GaSb2O6 (P42/mnm) | DFT-r2SCAN | photon-energy span of the optically clear window above the lowest-lying plasmon mode: 2.98 eV | spectral bandwidth of optical hyperbolicity: 0.00 eV | chroma √(a*² + b*²): 16 | CIE L*: 28 | a*: -1 | b* (yellowness/blueness): -16
Na2Ca2NCl3 (P-3m1) | GW (G0W0@r2SCAN) | calculated electronic band gap: 4.06 eV
YTh2 (I4/mmm) | linear response in PBEsol | λ: 0.62
Sr(N3)2 (Fddd) | DFT-r2SCAN | mass per unit volume: 2.73 g/cm³ | E<sub>hull</sub> (compound itself excluded from the hull): 60 meV per atom | atomisation energy per atom: 4.59 eV/atom [expt.: density 2.73 g/cm³]
rhombohedral PtLuTl<sub>2</sub>Te<sub>4</sub> (R-3m, #166) | rev-vdW-DF2 | net magnetization: 0.00 μ_B/atom
La2GeI2 (P-3m1) | r2SCAN+rVV10 | electron density-of-states effective mass: 1.22 m₀ | minimum directional electron effective mass: 0.31 m₀ | m*<sub>e</sub> along the heaviest axis: 1.20 m₀ | vertical energy gap from the conduction band edge to the next band up: 1.83 eV | hole DOS mass: 6.72 m₀ | smallest principal effective mass of holes: 0.86 m₀
orthorhombic Nb<sub>2</sub>ZrON<sub>4</sub> (Cmcm, #63) | DFT-r2SCAN | mass per unit volume: 5.36 g/cm³ | atomisation energy per atom: 6.73 eV/atom
monoclinic NbCs<sub>2</sub>O<sub>3</sub>F (Cm, #8) | r2SCAN+rVV10 | mass per unit volume: 5.55 g/cm³ | E<sub>hull</sub> (compound itself excluded from the hull): 5 meV per atom | atomisation energy per atom: 5.35 eV/atom